Calculated properties

* CdZn5 (space group P-62m): vdW-DF-cx D(E) averaged from about 0.2 eV below to about 0.2 eV above EF 0.314 states/eV per atom
* PbPd6Bi (space group P4/mmm): rSCAN (remark: doubtful) D(E) averaged from about 0.2 eV below to about 0.2 eV above EF 0.473 states/eV per atom
* LaCuCoP2 (space group I-4m2): DFT-PBEsol D(E) averaged from about 0.2 eV below to about 0.2 eV above EF 0.501 states/eV per atom
* PdAu4 (space group Immm): DFT-PBEsol D(E) averaged from about 0.2 eV below to about 0.2 eV above EF 0.355 states/eV per atom
* BaRhTeO6 (space group P312): TPSS (remark: doubtful: the average over energy may be far from the value at the Fermi level itself, and can even change the other way) D(E) averaged from about 0.2 eV below to about 0.2 eV above EF 0.518 states/eV per atom
* CeNi (space group Cmcm): optB86b-vdW D(E) averaged from about 0.2 eV below to about 0.2 eV above EF 2.443 states/eV per atom, avg. Fermi velocity vF 1.506 10⁵ m/s
* Ti6MoFe (space group I4/mmm), uniaxial [001] strain of +2.25%, laterally clamped: DFT (r2SCAN) D(E) averaged from about 0.2 eV below to about 0.2 eV above EF 1.244 states/eV per atom, strain energy per atom 3.617 meV atom⁻¹, uniaxial stress σ (positive in tension) 4.061 GPa
* Co4Ni (space group Immm), (100) in-plane biaxial strain of -1%: vdW-DF-cx D(E) averaged from about 0.2 eV below to about 0.2 eV above EF 1.087 states/eV per atom, spin polarization near EF -70.29 %, highest spin moment of any atom 1.573 μB